First-principles data

AM05 run on indium monoselenide, 2D sheet, biaxial strain ε∥ = +1% finished: lowest optical-branch frequency at the BZ center (negative for an imaginary mode) = 36.80 cm-1
WC run on Ta3NiSi4 (Pm) finished: mean density of states in a window of roughly ±0.2 eV centred on EF = 0.437 states/eV per atom
optB88-vdW run on Ta₂NbSe₂Te₄ (#8), -0.75% uniaxial strain parallel to [001] finished: V/N = 26.2 A^3/atom
DFT (PBEsol) run on KLiTa2O6 (R3), -1.5% biaxial strain in the (0001) plane finished: V/N = 12.0 A^3/atom
PET-MAD-S 1.6+D3(BJ) (machine-learned potential) run on Li2Co3NbO8 (R-3m), -1% uniaxial strain along [1-100] finished: V/N = 9.4 A^3/atom
r2SCAN meta-GGA run on coesite (silica), ε_biax = +1.5% in the (001) plane finished: E(ε) − E(0) = 3.021 meV atom⁻¹, mean in-plane normal stress in the tension-positive convention = 3.201 GPa
HSE06 hybrid DFT run on zinc-blende CuCl (F-43m), -1.5% biaxial strain in the (110) plane finished: calculated min. direct gap = 2.343 eV; vs experiment: unstrained CuCl (F-43m): band gap = 3.4 eV (direct)
DFT (PBE) run on T′-praseodymium cuprate, ε_biax = +0.5% in the (001) plane finished: (001) out-of-plane strain = -0.278 %